Simulation summary

Formula  Symmetry  Case  Theory  Remark  Heat of formation [eV per atom]  measured
RuNi3Cu3Al  R3m  -  GGA-PBEsol  -  -0.01  -
Ba3 Nb4 O15 Pb2  P3m1  -  HSE06  -  -2.70  -
ZrTaMo4  Cmmm  -  SCAN  doubtful: it includes the strain energy of another functional's geometry  -0.10  -
O7 Pb4 S1  R3  -  BEEF-vdW  doubtful: it includes the strain energy of another functional's geometry  -0.62  O7 Pb4 S1 (phase not stated): formation enthalpy = -388.8 kcal/mol (298 K)
Ca3 Hg1 O1  Pm-3m  -  LDA  -  -1.58  -
CeAg3Sb2  P-3m1  -  LDA  doubtful: it includes the strain energy of another functional's geometry  -0.31  -
C5 Ti2 W1 Zr2  R-3m  -  r²SCAN  -  -0.81  -
Ge1 O1 Zn3  Pm-3m  -  RPA@r²SCAN  -  -0.19  -
CdIn2O4  P-42m  -  WC  -  -1.21  -
Al1 Ga2 N3 Sn6  C2/m  -  GAM  doubtful: it includes the strain energy of another functional's geometry  0.50  -
Cu1 Ge4 Ir8 Li3  I4/mmm  -  r²SCAN+SOC  -  -0.17  -
Au4 B1  R-3m  -  GGA-PBEsol  -  0.27  -
Hg1 Li2 S1 Se3 Si1  P1  50% unlike-species pairs, P1 ordering  HSE06  -  -0.86  -
C5 Mo1 Si3 W1  R3m  -  SevenNet-l3i5 (machine-learned potential)  -  0.13  -
Al1 Ca4 Ga1 Ir2 Ni2  C2  -  optPBE-vdW  doubtful: it includes the strain energy of another functional's geometry  -0.55  -
Ba4YAsO8  Cmmm  -  GGA-PBEsol  -  -2.73  -